Simulation summary

At the HSE06 level, extra H atom at an interstitial site near the amorphous Al₂O₃/amorphous SiO₂ interface (z = 4.7 Å into a-SiO₂ (z = 0 at interface 1), nearest bonded atoms 1 O at q = +1 and 1 Si at q = -1) (remark: one site in one model; a metastable level; includes a wider rearrangement of the stack; the H stays a proton, with its electrons on the stack's own atoms; not converged with the cell's size; this method missed its lab check; includes rebonding) shows a Franck–Condon (vertical) transition level from charge 0 to +1, above Ev of a-Al₂O₃ of 1.01 eV, a reorganization energy in the final charge state, q = 0 → +1 of 3.67 eV and an offset ΔQ of the potential energy minima in the configuration coordinate diagram, +1/0 of 17.7 amu^½ Å.